rhombohedral AgCu₃O₂ (space group R-3m, no. 166) by PBEsol => bulk modulus K 89 GPa
rhombohedral Ca₄Cu₂PbBi (space group R-3m, no. 166) by PET-OMAD-S (machine-learned potential) => bulk modulus K 40 GPa
rhombohedral GaVCGe (space group R3m, no. 160) by PET-OMat-S (machine-learned potential) => bulk modulus K 98 GPa
Heusler ZrCo₂Sn (space group Fm-3m, no. 225) by r²SCAN => bulk modulus K 161 GPa